Simulation summary

Ba₃AgCuO₅ (C2/c) was studied in r²SCAN, where its atomic volume equals 17.1 Å³ per atom.
CsF₃ (cesium trifluoride) (R3̄m) was studied in r²SCAN, where its atomic volume equals 19.3 Å³ per atom.